We ran r²SCAN+D3(BJ) on Al3P2As (space group Imm2) (remark: doubtful) and found that its mean electron effective mass is 0.32 electron masses.
We ran r2SCAN meta-GGA on CCrNRu (space group P6_3mc) (pressure: 2.5 GPa) and found that its change in volume is -0.881 %.
We ran AM05 on rock-salt yttrium monoantimonide (with the lattice vectors of YBi) (remark: without LO-TO splitting) and found that its highest zone-center phonon frequency is 149 cm⁻¹.
When ClCsKNO8 (space group I-4m2) is calculated with SevenNet-0 (machine-learned potential), the lowest optical phonon at the zone centre (negative if imaginary) is 12.07 cm⁻¹.